gallium zinc oxide (amorphous, 1 Ga per 1 Zn), Zn atom (bonded to 4 O; 3.65 Å from the defect) at an O vacancy holding one H (charge +1; as H on metal; the missing O was bonded to 2 Ga and 2 Zn; nearest metals Zn at 1.8 Å, Zn at 2.0 Å, Ga at 2.5 Å, Zn at 3.0 Å and Ga at 3.0 Å); DFT (r2SCAN) (remark: such values missed their lab check; a learned potential made the glass); ⁶⁷Zn quadrupolar coupling constant C_Q: -20.5 MHz; EFG asymmetry parameter η: 0.51
(Mg, Ti)-codoped GaN in the rocksalt structure (12.5% and 12.5% of cation sites, respectively), stress-free, one quasi-random Ga36Mg6Ti6N48 cell; DFT (PBEsol) (remark: not checked against measurements); unit-cell edge length a: 4.238 angstrom
gaseous Ir(Me-amd)2, name: bis(N,N'-dimethylacetamidinato)iridium; ωB97M-V//ωB97X-D3(BJ) (remark: not checked against measurements; a ground state's spin is unsure); IP_ad: 5.96 eV
amorphous SiO2 with 4.1 OH per nm², reaction O-[C5H13O2Si]* + Ru(EtCp)(dmpd) → O-Ru(EtCp)* + [C5H13O2Si]dmpd (Ru(EtCp)(dmpd) = (2,4-dimethylpentadienyl)(ethylcyclopentadienyl)ruthenium) at a full inhibitor layer of trimethoxy(propyl)silane (bound by Si(nPr)(OMe)3 + H* → SiC5H13O2* + CH4O; 2.8 per nm²), less one molecule per cell,, 1.45 nm² cell; optB88-vdW//r²SCAN+rVV10 (remark: not checked against measurements; a higher saddle may lie on the way; from a constrained structure, not a true saddle; one patch of a glass that a learned potential made; the slab has a lower form); transition-state energy relative to the separated reactants: 1.79 eV; activation energy from the adsorbed state: 3.02 eV
Si0.5Ge0.5(100)-(2×1), with one H on each dimer atom, surface Si atom (bonded to Si and 2 Ge, and to O of the adsorbate; 2.6 Å below the adsorbate-free surface's top heavy atom) beside reacted MoO2Cl2 (split into Cl2HMoO (with H from the slab, on Ge) and O (on Si)), coverage 0.82 per nm²; HSE06 ΔSCF on r²SCAN+rVV10 geometries (remark: its lab check passed, but had no case like this; one random arrangement of the alloy; other products may be lower); Si 2p3/2 binding energy (referenced to the vacuum level of the adsorbate-free surface, calibrated to one measured line): 104.82 eV; XPS chemical shift of Si 2p3/2 from the substrate component: 0.82 eV
amorphous In-Ga-Zn oxide (In:Ga:Zn = 5:1:3), In atom (bonded to 6 O; 2.68 Å from the defect) at interstitial H (charge +1; as a hydroxyl; nearest metals In at 2.5 Å, In at 2.7 Å, Zn at 2.8 Å, In at 2.9 Å and In at 3.0 Å); DFT (r2SCAN) (remark: such values missed their lab check, which had only other elements; a learned potential made the glass); nuclear quadrupole interaction constant C_Q(¹¹⁵In): 145 MHz; EFG asymmetry parameter η: 0.29
cyclo[CH(SiI)CHCHCHCH] on Ru/Si-terminated CsCl-type RuSi(110); rev-vdW-DF2; nearest-neighbour Si_ads–Ru_surf distance: 2.43 angstrom; nearest-neighbour distance from adsorbate Si to surface Si: 2.58 angstrom; nearest-neighbour C_ads–Ru_surf distance: 2.28 angstrom; I–Si bond distance in the adsorbate: 2.52 angstrom; Si–C bond distance in the adsorbate: 1.98 angstrom; longest intra-adsorbate C-C bond length: 1.52 angstrom
clean Ge(111)-2×2 adatom surface, reaction Si2H6(g) → Si2H5* + H* (dissociative adsorption; Si2H5 goes to the Ge rest atom and H to the Ge adatom) at an adatom and the nearest rest atom (bare Ge and bare Ge), 1.66 nm² cell; rev-vdW-DF2//r²SCAN+rVV10 (remark: not checked against measurements); reactant adsorption energy (negative if bound): -0.36 eV; E(product) − E(separated reactants): -0.72 eV
TiN(3 3 5) surface in Fm3̄m, unreconstructed, vicinal to N-ended (111), lowest-energy edge termination in PBEsol at midway chemical potentials, whose least coordinated atom is N with 3 neighbours, with 0.33 fewer N atoms per period than the crystal and its terraces would have; r²SCAN+rVV10 on rescaled PBEsol geometries (remark: not checked against measurements); surface energy (chemical potentials midway between the pure elements' limits): 3.07 J m-2
gas-phase dissociation Cu(nacnac)(PH3) → Cu(nacnac) + PH3, nacnac: N,N'-dimethyl-2,4-pentanediiminato; r²SCAN-D4//ωB97X-D3(BJ) (remark: not checked against measurements); bond dissociation energy (BDE) at 0 K: 1.34 eV
amorphous HfO₂ with 6.7 OH groups/nm², N atom (in C8H25N4Zr; bonded to H, 2 C and Zr; donating an H bond to O) of reacted Zr(NMe2)4 (turned into C8H25N4Zr (with H from the slab, on Hf and O)), coverage 0.84 per nm²; HSE06 ΔSCF on r²SCAN+rVV10 geometries (remark: its lab check passed, but had no case like this; one small patch, and a learned potential made the glass; other products may be lower); N 1s binding energy (referenced to the vacuum level of the adsorbate-free surface, calibrated to one measured line): 404.40 eV
a-In–Ga–Zn–O with cation ratio In:Ga:Zn = 10:1:1, O atom (bonded to 3 In and 1 Ga at 1.87 to 2.25 Å), defect-free, quenched sample 1; HSE06 on r²SCAN geometries (remark: such values missed their lab check; a learned potential made the glass); C_Q(¹⁷O): 1.69 MHz
the aqueous conversion of [Ga(C2H7O7P2)(H2O)4]²⁺ (octahedral, singlet, ligand bound by 2 phosphoryl O, protonated at alcohol O and phosphoryl O ×3) to [Ga(C2H7O7P2)(H2O)5]²⁺ (octahedral, singlet, ligand bound by 1 phosphoryl O, protonated at alcohol O and phosphoryl O ×3), balanced by liquid water; ligand, in any protonation state: 1-hydroxyethane-1,1-diphosphonate; ωB97M-V/SMD//B3LYP-D4 with no outer waters (remark: not checked against measurements); ΔG° at 25 °C: 11.6 kJ mol⁻¹
CH₂CO on the (110) surface of tungsten; r²SCAN+rVV10//rev-vdW-DF2 (remark: the same calculation in rev-vdW-DF2 missed its lab check); E_ads (negative if bound): -3.31 eV; formation energy referenced to gas-phase CH₄, H₂O and H₂: 0.98 eV
uncovered (111) face of rhodium, Cl atom (in Cl5W; bonded to W) of reacted WCl6 (split into Cl5W (on Rh) and Cl (on Rh)), coverage 1.01 per nm²; r²SCAN on r²SCAN+rVV10 geometries (remark: other products may be lower; a charge-transfer final state, so the main line may lie higher); Q_Bader of Cl (final state, incl. core-hole charge): 0.03 e; adsorbate's uptake of Bader electrons in response to core ionisation (overstates the charge transfer): 0.93
gaseous TiCp(OMe)3, name: (cyclopentadienyl)trimethoxotitanium; ωB97X-D3(BJ); Hirshfeld charge on Ti: 0.52 e; q_Hirshfeld(Cp): 0.02 e; lowest Hirshfeld charge on a single methoxo ligand: -0.19 e; most positive Hirshfeld partial charge on a single methoxide ligand: -0.17 e